DFT results

the Sc$_{4}$C$_{2}$SbTe(11$\bar{2}$0) surface (space group P$\bar{6}$m2) (6.9 Å film) was studied in r2SCAN+SOC, where its electron affinity equals 3.4 eV. Within hybrid DFT (HSE06), the (100) surface of CdHg4SSe4 (space group Imm2) (8.6 Å film) is found to have an electron affinity of 4.5 eV. Within HSE06+D3(BJ), a 2D sheet of HfSn$_{2}$S$_{4}$Se$_{2}$ (space group C2/m) (3 layers) is found to have an electron affinity of 5.4 eV. A 2D sheet of AgHS (space group Aem2) (1 layer) was studied in HISS, where its electron affinity equals 3.3 eV. Within DFT-PBEsol, the BaZnO$_{2}$(100) surface (space group Pna2$_{1}$) (12.6 Å film) is found to have an electron affinity of 1.1 eV. the Cu$_{2}$SnSSe$_{2}$(110) surface (space group Cmc2$_{1}$) (11.8 Å film) was studied in optPBE-vdW, where its electron affinity equals 5.0 eV. Within DFT-PBEsol, a 2D sheet of GaSe$_{2}$ is found to have an electron affinity of 3.9 eV. the LiLa$_{2}$TaO$_{6}$(11$\bar{2}$0) surface (space group R$\bar{3}$) (8.5 Å film) was studied in HISS+SOC (remark: doubtful: the cells may differ in a second way, such as a distortion that only some of them made, so their differences needn't come from the stated change), where its electron affinity equals 2.0 eV. Within DFT (r2SCAN), the SrS$_{3}$(010) surface (space group Aea2) (4.0 Å film) is found to have an electron affinity of 3.0 eV. A (010) slab of BeZnS$_{2}$ (about 7 Å thick ({110} on the underlying cubic axes), with Se for the outermost S) was studied in hybrid DFT (HSE06), where its electron affinity equals 2.9 eV. Within DFT-PBEsol, the TiCo$_{2}$NiSi$_{2}$(100) surface (space group Pmn2$_{1}$) (3.6 Å film) is found to have an electron affinity of 3.9 eV. Within mTASK, a 2D sheet of ZrS$_{2}$I$_{2}$ is found to have an electron affinity of 4.1 eV.